Simulation summary

We ran r2SCAN on r2SCAN+rVV10 geometries on the reaction Si-N + NH3 → Si-NH2 + H-N of one molecule with one Si-N bond in vitreous Si3N4 (for one representative 1.84 Å Si–N bond, attacked Si coordinated by 4 N, leaving N by 3 Si, at 102° and 118° to the breaking bond) (remark: barely checked against measurements; a learned potential made the glass; other bonds change too; probably about 0.2 eV too low, to judge by coupled cluster on molecules; the highest of 2 saddles; the molecule is no longer intact at the start; a higher saddle may lie on the way) and found that its ΔE‡ relative to the molecule's lowest minimum beside the bond is 0.50 eV. We ran ωB97X-D3(BJ) on gaseous CaMe⁻ (singlet, anion of: methylcalcium) and found that its R_Ca–C is 2.421 Å. We ran LAK with a full core hole on r2SCAN geometries on an O atom (neighbours Ga at 1.86 Å (which has 4 O), Ga at 1.89 Å (5 O), Ga at 1.94 Å (5 O)) in amorphous-phase Ga2O3 (melt-quench model no. 1, without defects, 1 eV smearing, energy calibration from the experimental ZnO peak position) (remark: not checked against measurements; a learned potential made the glass) and found that its oxygen K-edge photoabsorption cross section at peak 1 of 3 is 1.31 Mb, its oxygen K-edge photoabsorption cross section at peak 2 of 3 is 1.13 Mb and its absolute height of the 3rd of 3 oxygen K-edge absorption peaks is 0.45 Mb. When wurtzite Ga0.75Sc0.25N with Gd on 8.33% of the cation sites (stress-free, one quasi-random Ga32Sc12Gd4N48 cell, single domain) is calculated with DFT (LDA) (remark: not checked against measurements), the e33 is 2.00 C m⁻², the e31 is -0.58 C m⁻², the e15 is -0.31 C m⁻² and the effective thin-film piezoelectric coefficient e31,f is -1.68 C m⁻². When the fragmentation of the cyclic adsorbate CH(SiCl)CHCHCHCH into Cp and SiCl adspecies on the silicon-terminated (112) facet of tetragonal MoSi2 is calculated with harmonic transition-state theory on rev-vdW-DF2 (remark: this method missed its lab check on barriers; the surface itself rearranges), the log10 k_f(200 °C) in s⁻¹ is 5.2, the log10 k_f(300 °C) in s⁻¹ is 6.8 and the log10 k_f(400 °C) in s⁻¹ is 7.9. When substitution of Si by C at the coincidence interface formed by the Si-terminated (111) surface of CoSi2 and the Ta-terminated (0001) surface of WC-type TaN (one impurity atom per 0.86 nm², near-coincidence match of 7:12 surface cells, in-plane rotation 10.9°, misfit accommodated by straining TaN -2.2% and -2.2%) is calculated with RPBE (remark: the same calculation in r2SCAN missed its lab check; an idealized interface, with no sites tried inside the TaN; the conductor would break within itself first), the Rice-Wang strengthening energy per solute atom (positive = strengthening, negative = embrittling), solute remaining on the CoSi2 surface is 1.42 eV. When Si–N bond cleavage in SiF3-NHSiH3 (a silicon nitride cluster model) by HF2⁻ with NH4⁺ in aqueous solution (extra explicit H2O: 3, etchant: 1 mol/L, preassociated, mechanism: associative) is calculated with B3LYP-D4/C-PCM (remark: this method missed its lab check; rough, as its top isn't a saddle; ωB97M-V's Si-N barriers are far below those from measured etch rates), the free-energy increase ΔG at 25 °C between the two states identified by ωB97M-V as setting the barrier is 40.3 kJ mol⁻¹. When the reaction SiF* + H* → HF* + Si* on Si-terminated tetragonal WSi2(112) is calculated with harmonic transition-state theory on optB88-vdW//rev-vdW-DF2 (remark: the same calculation in rev-vdW-DF2 missed its lab check on barriers; the surface itself rearranges), the log₁₀(k_1/s⁻¹), forward step, per site with θ = 1 for each adsorbed reactant, T = 200 °C is -7.2, the log₁₀(k_1/s⁻¹), forward step, per site with θ = 1 for each adsorbed reactant, T = 300 °C is -3.6 and the log₁₀(k_1/s⁻¹), forward step, per site with θ = 1 for each adsorbed reactant, T = 400 °C is -1.1. We ran rev-vdW-DF2 on a WSSe monolayer stacked on a WSe2 monolayer in the AbA CaC configuration with its S-W-Se planes running upward (stacking sequence read from the bottom up, capital letters denote anions, lattice-matched by strain) (remark: not checked against measurements) and found that its calculated bandgap is 0.9 eV. When an In atom (bonded to 6 O; 3.47 Å from the defect) at interstitial H (charge -1; as H on metal; nearest metals Zn at 1.6 Å, Zn at 1.7 Å, Ga at 2.7 Å, In at 2.9 Å and In at 3.3 Å) in a-InGaZnO4 (cooling rate 3 K/ps) is calculated with DFT-r2SCAN (remark: not checked against measurements; a learned potential made the glass; usually not the lowest form at this charge; without the cell's charged background, about 0.2 eV higher per unit of positive charge; with the core hole its sign may differ), the initial-state In 1s binding energy relative to the average for indium in the defect-free film is -0.34 eV and the initial-state In 1s core-level shift (CLS) from the same atom's binding energy in the pristine structure is -0.15 eV. When the reaction O-H* + BCl3 → O-BCl2* + HCl on methylated amorphous SiO2 with 2.8 Si-CH3/nm² and 1.4 OH/nm² (model of SiOCH) (surface cell area 1.45 nm²) is calculated with r2SCAN+rVV10 (remark: one patch of a glass that a learned potential made; the slab may have a lower form), the Bader net atomic charge of the reacting O at the saddle point is -1.58 e, the Bader net atomic charge of the reacting H at the saddle point is 0.56 e, the Bader net atomic charge of the reacting B at the saddle point is 2.16 e and the Bader net atomic charge of the reacting Cl at the saddle point is -0.54 e. We ran B2GP-PLYP-D3(BJ)//ωB97X-D3(BJ) on dissociative ionization of gaseous SiH2(NH2) by electron impact to give SiH2 + NH2⁺ + 2 e⁻ (remark: not checked against measurements) and found that its thermodynamic threshold (T = 0 K) is 14.57 eV. When Fe on the Hf site (Fe_Hf) in orthorhombic HfZrO4 (hafnium zirconate) (Cmmm) is calculated with DFT-HSE06, the d_min(Fe–O), q = +2 is 1.81 Å, the off-center displacement of Fe (charge state +2) is 0.14 Å, the d_min(Fe–O), q = +1 is 1.89 Å, the off-center displacement of Fe (charge state +1) is 0.00 Å, the d_min(Fe–O), q = 0 is 1.92 Å and the off-center displacement of Fe (charge state 0) is 0.00 Å. When cleavage of the RuH(CO)2–CO bond in gas-phase RuH(CO)3 is calculated with CCSD(T)//ωB97X-D3(BJ) (remark: not checked against measurements), the D_0 is 1.56 eV. When an O vacancy defect (v_O) in monoclinic zirconium oxide (P21/c) (4-coordinate O site, mean O–Zr bond length 2.21 Å, spin-only moments 1 μB (charge +1) and 0 μB (charge 0), charge +1 in a higher-lying local minimum) is calculated with HISS, the ΔQ (+1/0) is 2.06 amu^½ Å and the maximum ionic displacement between the +1 and 0 charge states is 0.10 Å. When Al(CH3CH(CH3)O)* → Al* + CH3CH(CH3)O* on Al-terminated Al3Ti(110) is calculated with rev-vdW-DF2 (remark: this method puts whole depositions too far uphill), the reaction energy at infinite separation of the adsorbed species is -0.09 eV.